crystal & space group & system & method & result \\
\hline
Ta3Nb3Pt2 & R32 & - & r2SCAN meta-GGA & a-axis lattice constant 7.307 Å; lattice parameter c 8.965 Å; ρ$_{calc}$ 14.56 g cm⁻³; nearest-neighbor distance averaged over all atoms 2.653 Å; average distance from Ta to its 14 nearest neighbors 3.003 Å \\
C4 Hf1 Ta4 V1 & P2/m & C-site B (next to 2 Hf, 3 Ta and 1 V), 1 out of 16 & r2SCAN meta-GGA & a-axis lattice constant 5.428 Å; unit-cell edge length b 3.141 Å; lattice parameter c 7.639 Å; mean dopant–neighbour distance over the 6 closest atoms 2.230 Å; per-atom volume change ΔV/V$_0$ 0.462 % \\
Ga2 Se2 Te1 & I4$_1$md & Te-site As, 1 out of 6 & HSE06 hybrid DFT & a-axis lattice constant 7.327 Å; lattice parameter c 10.94 Å; mean dopant–neighbour distance over the 2 closest atoms 2.453 Å; per-atom volume change ΔV/V$_0$ -0.567 % \\
Co2 Ni2 Pt1 & C2/m & - & DFT (PBEsol) & a-axis lattice constant 7.945 Å; unit-cell edge length b 3.576 Å; lattice parameter c 5.641 Å; ρ$_{calc}$ 12.48 g cm⁻³; nearest-neighbor distance averaged over all atoms 2.463 Å; conventional unit-cell parameter β 134.4 ° \\